Simulation summary

compound, case, theory, net Bader charge of the adsorbate [e], "adsorption-induced change in vacuum level, ΔE_vac [eV]"
AlCl3/α-MoO3(010) (clean surface), "molecular adsorbate, areal density 0.77 nm⁻²", r2SCAN+rVV10, 0.10, 0.78